Calculated properties

r²SCAN predicts that Ba4InNbO8 (Cmmm) has a mean Bader atomic volume of barium of 23.9 Å3, a mean Bader atomic volume of indium of 11.2 Å3, a mean Bader atomic volume of niobium of 8.7 Å3 and a mean Bader atomic volume of oxygen of 14.5 Å3. r²SCAN gives HfZn3 (Cmcm) a bare conduction-electron plasma energy E_p of 4.75 eV, a lowest principal unscreened plasma frequency of 3.97 eV, a first (lowest) plasmon energy of 14.34 eV, a Q_LSP (−ε′/ε″) at 633 nm of 0.02, a solar absorptance of an opaque sample of 43 % and a T_vis of a 10 nm film of 24 %. r²SCAN predicts that Nb2CoPt5 (Amm2) has a distance between nearest platinum atoms of 2.69 Å, a first-neighbor distance r(Nb–Pt) of 2.71 Å and a first-neighbor distance r(Co–Pt) of 2.75 Å. r²SCAN predicts that ytterbium orthotantalate (P2/c) has an average QTAIM charge of Yb of 2.23 e, an average QTAIM charge of Ta of 2.98 e and an average QTAIM charge of O of -1.30 e.